Crystal	Symmetry	Method	Result	measured
Ta2TeSe2	No. 11	r²SCAN	C_abs/V of a small sphere in water (400–700 nm) 9.3 μm²/μm³; C_abs/V of a small sphere in water (700–1350 nm) 6.5 μm²/μm³	-
CH6GeI3N3	P21/c	r²SCAN+rVV10	average electron effective mass 1.30 m0	-
Ag6PdF12	No. 148	HSE	calculated energy gap for one spin direction 2.30 eV	-
NaGeNbO5	No. 15	r²SCAN	m_h* (13° from c*) 3.5 m0; hole effective mass along b 7.8 m0; effective hole mass along a direction 13° from the a axis 8.1 m0	-
ZrCoBC	No. 129	r²SCAN	E_form -0.63 eV per atom	-
La2CdIrO6	No. 14	r²SCAN	atomic volume 13.6 Å³ per atom	-
LiPbP3O9	No. 2	r²SCAN shifted to the HSE06 gap	RI (long-wavelength limit) 1.71; high-frequency dielectric constant 2.91; optical constant n at 589 nm 1.73; zero-frequency electronic birefringence Δn(0) 0.041; optical anisotropy Δn (589 nm) 0.042; Abbe number V_d 52	-
Mg8CuGa2	C2/m	r²SCAN	Cu-3d N(E_F) per eV per Cu atom 0.043; Ga-4s N(E_F) per eV per Ga atom 0.050; Ga-4p N(E_F) per eV per Ga atom 0.57	-
Sr2MgCu3Ge4	No. 115	r²SCAN	V_zz at the Sr nucleus 3.38 ×10²¹ V/m²; η of the EFG at Sr 0.01; magnitude of C_Q(Sr) 25.0 MHz; highest-frequency Sr NQR line 4.16 MHz; V_zz at the Mg nucleus -0.47 ×10²¹ V/m²; η of the EFG at Mg 0.00	-
FrRbTe4	No. 123	r²SCAN+rVV10	DOS at E_F with SOC 0.27 per eV per atom	-
Zr3TiCu2	P4/mmm	r²SCAN	absorptive part of the interband relative permittivity at 3 eV 13; absorptive part of the interband relative permittivity at 5 eV 9.4	-
SnHPO3	No. 9	r²SCAN+rVV10	44 component of the elastic stiffness tensor in Voigt notation 20.2 GPa; 55 component of the elastic stiffness tensor in Voigt notation 22.7 GPa; 66 component of the elastic stiffness tensor in Voigt notation 22.8 GPa; 15 component of the elastic stiffness tensor in Voigt notation -19.4 GPa; 25 component of the elastic stiffness tensor in Voigt notation -5.0 GPa; 35 component of the elastic stiffness tensor in Voigt notation -14.2 GPa	-
Nb12IrAl3	Pmmm	r²SCAN	product of resistivity and electron mean free path along the least favourable axis 17.6 ×10⁻¹⁶ Ω m²	-
SrTaO2N	No. 7	HSE	calculated energy band gap 2.66 eV	SrTaO2N (perovskite, I4/mcm): band gap = 2.2 eV
Sc3CoPt2	No. 65	r²SCAN with spin–orbit coupling	MAE density 1.34 MJ/m³; magnetocrystalline anisotropy (MCA) 0.86 meV per magnetic atom; spin magnetisation 0.12 T	-
AlSnS2	No. 15	r²SCAN+rVV10	avg. Bader vol. (Al) 5.1 Å^3; avg. Bader vol. (Sn) 30.0 Å^3; avg. Bader vol. (S) 31.2 Å^3	-